Calculated properties

a-InGaZnO₄ with OH coverage of 6.9 nm⁻², Sn atom (in C4H12N2Sn; bonded to 2 N, and to 2 O of the surface) of the adsorbed product of the step O-H* + O-Sn(NMe2)3* → (O)2Sn(NMe2)2* + HNMe2 (earlier: Sn(NMe2)4 binds at O-H and loses NMe2 as HNMe2), surface coverage 0.86 nm⁻² / r2SCAN ΔSCF on r2SCAN+rVV10 geometries (remark: its lab check passed, but had no case like this; one small patch, and a learned potential made the glass; the surface is metastable, as it has a lower form; its calibration, in a metal, may not carry over; the product may have lower forms) / Sn 3d5/2 binding energy (referenced to the vacuum level of the adsorbate-free surface, calibrated to one measured line): 490.91 eV
Si(100)-(2×1) slab with one OH at the same end of every dimer in a row and one H at the opposite end, Sn atom (bonded to 4 Cl, and to O of the surface) of intact adsorbed SnCl4, surface coverage 0.85 nm⁻² / r2SCAN ΔSCF on r2SCAN+rVV10 geometries (remark: its lab check passed, but had no case like this; the surface is metastable, as it has a lower form; its calibration, in a metal, may not carry over; at best metastable, as a reacted form is lower; less sure, as electrons probably drifted into a level that the hole pulls down) / Sn 3d5/2 binding energy (referenced to the vacuum level of the adsorbate-free surface, calibrated to one measured line): 492.03 eV
clean (110) face of SnO₂ in the rutile structure, surface Sn atom (bonded to 5 O, and to O of the adsorbate; 1.5 Å below the adsorbate-free surface's top heavy atom; one of 2 alike) beside reacted HCOOH (split into CHO2 (on Sn) and H (on O)), surface coverage 0.78 nm⁻² / PBEsol ΔSCF on r2SCAN+rVV10 geometries (remark: its lab check passed, but had no case like this; its calibration, in a metal, may not carry over; other products may be lower) / Sn 3d5/2 binding energy (referenced to the vacuum level of the adsorbate-free surface, calibrated to one measured line): 492.97 eV